Computed values

Within PBEsol, a 5-atom Au cluster on CH3-terminated Si(111), with one CH3 per top-layer Si atom (lowest form found, unreacted with the surface) (remark: the same calculation in r2SCAN+rVV10 missed its lab check; a larger cell may hold a lower, longer shape) is found to have a formation energy per atom relative to the bulk metal of 1.67 eV, a cohesive energy per atom of the adsorbed cluster, including its bonding to the surface, vs. free atoms (positive = bound) of 2.06 eV and a reaction energy for dissociation into adsorbed fragments of 3 and 2 atoms of 1.88 eV.